Calculated properties

Task: estimate the HSE06 result for H interstitial in an amorphous In-Ga mixed oxide (In:Ga = 2:1 by moles of metal) (mean across sites) (remark: a learned potential made the glass; not checked against measurements; the RPA puts such levels lower in energy).
Answer: level depth E_C − ε(+1/-1) with charge -1 limited to the hydride form -1.15 eV

Q: What does HSE06-D3(BJ)//r2SCAN+rVV10 give for the reaction O-H* + AlMe2(OiPr) → O-AlMe(OiPr)* + CH4 (first ligand exchange) on hydroxyl-terminated α-Al2O3(0001), 15.3 bridging OH per nm² (in-plane supercell area 1.37 nm²) (remark: r2SCAN+rVV10 missed its lab check on barriers)?
A: The activation barrier from the adsorbed state is 0.83 eV, the ΔE‡ measured from the infinitely separated reactants is -1.50 eV and the reverse reaction barrier relative to the adsorbed product state is 1.40 eV.

Task: estimate the r2SCAN+rVV10 result for a single Ag adatom on Ag(111) under 3% of biaxial compression (remark: not checked against measurements).
Answer: hopping diffusion barrier E_hop along the lowest-barrier direction 0.043 eV

Task: estimate the dielectric-dependent range-separated hybrid r2SCAN result for Se-substitutional H in freestanding ML 1T-ZrSe2.
Answer: stable charge state at midgap Fermi level 1 e, largest stable q (signed) 1 e and lower end of the range of stable charges 0.00 e

Q: What does HSE06 (partly with r2SCAN force constants) + T-matrix and Boltzmann transport give for interstitial Ni in wurtzite GaN (charge state +2, 2 unpaired electrons, free-carrier scattering neglected, defect concentration 1 × 10²⁰ cm⁻³, directionally averaged) (remark: the same calculation in r2SCAN missed its lab check on dopants that give free carriers; the defect's scattering is probably a little low; leaves out scattering by the defect's spin or reorientation)?
A: The κ_L reduction at room temperature is 48 % and the 300 K thermal resistivity rise due to defects is 3.9 m K/kW.

Q: What does PBEsol + non-self-consistent spin-orbit coupling on rescaled r2SCAN geometries give for a free-standing 0.81 nm diameter [100] nanowire of RuSi (space group Pm-3m) (12 atoms per repeat, as Ru6Si6) (remark: functionals differ widely on its moments; its moments gain little, and may vanish with more k-points)?
A: The density of states at the Fermi level is 0.857 states/(eV atom).

Q: What does transition-state theory on rev-vdW-DF2//r2SCAN+rVV10 give for the reaction Ru(EtCp)2 → Ru(EtCp)* + EtCp* (Ru(EtCp)2 = bis(ethylcyclopentadienyl)ruthenium) at a full inhibitor layer of 3-hexyne (bound by hexyne → C6H9* + ½ H2; 3.4 per nm²) on bare W(110) (1.48 nm² cell, gas at 10 Pa) (remark: not checked against measurements; from a constrained structure, not a true saddle; its electronic state is in doubt; with estimated vibrations)?
A: The log10[k(250 °C)/s⁻¹] for the adsorbed precursor state reacting is -72.1.

Task: estimate the PBEsol result for wurtzite AlN with Mg on 25% of the cation sites and Ta on 12.5% of the cation sites ((0001) film at +3% biaxial strain, one quasi-random Al30Mg12Ta6N48 cell) (remark: the same calculation in HSE06 missed its lab check).
Answer: calculated bandgap energy (counting any defect levels) 1.77 eV

Q: What does r2SCAN+rVV10 give for the reaction SiH4(g) + H* → SiH3* + H2(g) (exchange with a surface group; the molecule's H atom bonds to the surface group's H atom, and the rest of the molecule stays on the surface) at a surface N adatom on H-covered AlN(0001) with a 2×2 N-adatom reconstruction (in-plane supercell area 1.00 nm²) (remark: not checked against measurements; other bonds change too; the product isn't quite the equation's)?
A: The reaction energy with both reactants and products at infinite separation is 2.36 eV and the desorption energy of the gaseous product is 0.09 eV.

Q: What does r2SCAN+rVV10 give for a bilayer of α-In2Se3-type In2S3 (fourfold side up) on α-In2Se3-type In2S3 (fourfold side down) sliding from AbBcA BaCcB to AbBcA CbAaC stacking (sites lettered from the bottom, anions in capitals) (remark: not checked against measurements; a layer's own planes slip at some shifts, so it may keep its form only by symmetry; a change to the β form may be easier than sliding)?
A: The sliding energy barrier is 21.46 meV per unit cell and the sliding energy barrier per unit area is 1.657 meV Å⁻².

Task: estimate the LAK + Boltzmann transport with a constant mean free path result for TaRuP (space group Pnma, #62) (r²SCAN geometry, b < a < c setting) (remark: the same calculation in r2SCAN missed its lab check; so anisotropic that a polycrystal's value can lie far from the mean).
Answer: 1/(e·abs(mean R_H)) at 295 K 6.21 ×10²² cm⁻³ and Hall mobility μ_H at 295 K per nanometer of mean free path 0.246 cm² V⁻¹ s⁻¹

Q: What does r2SCAN+rVV10 give for the removal of one surface atom as AlH(g) on initially bare Al(111), after adsorbing 7.3 H per nm² (0.83 nm² cell) (remark: not checked against measurements; a rebuilt layer, which a real surface needn't reach; an upper bound)?
A: The E_removal (easiest site found, any ligands from the surface) is 3.69 eV.

Task: estimate the r2SCAN-D4//ωB97X-D3(BJ) result for the AlBr + Br channel of gas-phase AlBr2 dissociation (remark: not checked against measurements).
Answer: 0 K bond dissociation energy 2.71 eV

Q: What does RPBE//r2SCAN+rVV10 give for the reaction O-Hf(NEtMe)3* + H2Se → O-Hf(NEtMe)2(SeH)* + HNEtMe (co-reactant's ligand exchange; following O-H* + Hf(NEtMe)4 → O-Hf(NEtMe)3* + HNEtMe; the grafted Hf is bonded to one O and one OH of the surface) on α-cristobalite SiO2(101) terminated by 4.9 non-geminal single silanol groups per nm² (in-plane supercell area 1.63 nm²) (remark: not checked against measurements)?
A: The E_ads of the unreacted molecule (negative = bound) is 0.16 eV and the energy change from the separated reactants to the separated products, at the energetically preferred site found is -1.04 eV.

Q: What does r²SCAN give for a Pd substitutional on Al in Al3Sc (space group Pm-3m, #221) (remark: not checked against measurements)?
A: The ΔE_f relative to the most stable Pd site (Al-rich limit set by E_f = 0 for a native defect) is 0.05 eV, the ΔE_f relative to the most stable Pd site (Sc-rich limit set by E_f = 0 for a native defect) is 0.00 eV and the E_f − E_f,min for Pd sites at mid-range chemical potentials is 0.00 eV.

Q: What does PBEsol with a finer k-mesh on r2SCAN+rVV10 geometries give for the short-circuited Pt/PbTiO3/Pt heterostructure (tetragonal P4mm film, all layers (001)-oriented) (13 cation planes thick, ending in TiO2, fcc Pt strained to fit the film, abrupt single-domain model) (remark: the same calculation in r2SCAN+rVV10 missed its lab check; a band edge is near the Fermi level in r2SCAN+rVV10, so carriers may spill into the film; includes any change in the interface's bonding)?
A: The ferroelectric modulation of the electron barrier height (polarisation away from minus towards the electrode) is 0.54 eV.

Task: estimate the optB88-vdW//rev-vdW-DF2 result for the reaction between surface-bound MoCl4 and one hydrogen adatom that leaves MoCl3 and HCl adsorbed on the Si-terminated (10-11) face of hexagonal MoSi2 (remark: this method puts whole depositions too far uphill; the surface itself rearranges).
Answer: surface reaction energy ΔE, each adsorbate in its own cell 0.42 eV

Task: estimate the optB88-vdW//rev-vdW-DF2 result for an adlayer of CH on Mo(321) (1.11 nm² cell).
Answer: E_form per adsorbate (mean, 0.9 nm⁻², reference states CH4(g), H2(g)) 0.47 eV, E_form per adsorbate (mean, 3.6 nm⁻², reference states CH4(g), H2(g)) 0.41 eV, E_form per adsorbate (mean, 5.4 nm⁻², reference states CH4(g), H2(g)) 0.39 eV and E_form per adsorbate (mean, 7.2 nm⁻², reference states CH4(g), H2(g)) 0.46 eV

Task: estimate the optB88-vdW//rev-vdW-DF2 result for SiClCH2CHCH2 adsorbed on the Si-terminated CoSi2(111) surface (remark: the same calculation in rev-vdW-DF2 missed its lab check).
Answer: ΔE_form (ref. CH4(g), SiH4(g), HCl(g), H2(g)) 1.02 eV

Task: estimate the B2GP-PLYP-D3(BJ)//ωB97X-D3(BJ) result for gaseous SnCp⁻ (triplet, rearranged, anion of: (cyclopentadienyl)tin) (remark: the singlet is spin-contaminated, so the true gap is probably about twice this).
Answer: singlet–triplet electronic energy gap (E_S − E_T) 0.22 eV

Task: estimate the r2SCAN+rVV10 result for a free-standing (101) slab of tetragonal (P42/nmc) HfO2 with 5 cation layers (3 adsorbed NH3 per face per 45 Å² surface unit cell, indices based on a 3.6 × 3.6 × 5.2 Å unit cell) (remark: not checked against measurements; it may have no barrier to the lower form; only metastable).
Answer: ECN of cation layer 1 from each surface, averaged over the two sides 6.5, ECN of cation layer 2 from each surface, averaged over the two sides 6.6 and ECN of cation layer 3 from each surface, averaged over the two sides 6.5

Q: What does RPBE//rev-vdW-DF2 give for the reaction TiBr4(g) + 7/2 [AlI3]2(g) + 13/2 H2(g) → Al3Ti(s) + 4 AlBrI2(g) + 13 HI(g) (remark: this method missed its lab check, putting depositions too far uphill)?
A: The ZPE-uncorrected reaction energy (electronic energies only) is 13.14 eV, the Gibbs free energy of reaction at 200 °C and 1 bar partial pressure of each gas is 8.03 eV, the Gibbs free energy of reaction at 300 °C and 1 bar partial pressure of each gas is 7.09 eV and the Gibbs free energy of reaction at 400 °C and 1 bar partial pressure of each gas is 6.17 eV.

Q: What does HSE06 give for a Sn substitutional on In complexed with an In vacancy in InGaZnO4 (space group P2/m, #10) (ordered cation sublattice, most stable configuration taken separately for each charge state) (remark: the supercell may bias an open shell's anisotropy; not checked against measurements)?
A: The thermodynamic transition level ε(-1/-2) relative to the valence band maximum at a hydrostatic volumetric strain of -1.5% is 1.251 eV, the thermodynamic transition level ε(-1/-2) relative to the valence band maximum at a hydrostatic volumetric strain of +1.5% is 1.284 eV, the (-1/-2) charge transition level above the VBM at -2% biaxial strain in the (001) plane is 1.327 eV, the (-1/-2) charge transition level above the VBM at +2% biaxial strain in the (001) plane is 1.193 eV, the Fermi level above E_V at which the stable charge state changes between -1 and -2, at -1% strain under uniaxial stress along [100] is 1.282 eV and the Fermi level above E_V at which the stable charge state changes between -1 and -2, at +1% strain under uniaxial stress along [100] is 1.251 eV.

Q: What does transition-state theory on r2SCAN+rVV10 give for the reaction [C2H6N]* + Ru(EtCp)(dmpd) → dmpd* + [C2H6N]Ru(EtCp) (Ru(EtCp)(dmpd) = (2,4-dimethylpentadienyl)(ethylcyclopentadienyl)ruthenium) at a full inhibitor layer of bis(dimethylamino)dimethylsilane (bound by SiMe2(NMe2)2 → SiC4H12N* + C2H6N*; 1.1 per nm²) on TiN(100) (clean surface) (lateral cell area 1.78 nm², under 10 Pa of gas) (remark: not checked against measurements; a higher saddle may lie on the way; a structure isn't fully relaxed; an upper limit; assumes that the by-product leaves freely; from a constrained structure, not a true saddle; its electronic state is in doubt; the final products' energy is unknown; the true top may be higher; with estimated vibrations)?
A: The log10 of the net rate per site in s⁻¹ at 150 °C, ignoring competing reactions is -37.4, the log10 of the net rate per site in s⁻¹ at 250 °C, ignoring competing reactions is -30.6 and the log10 of the net rate per site in s⁻¹ at 350 °C, ignoring competing reactions is -25.9.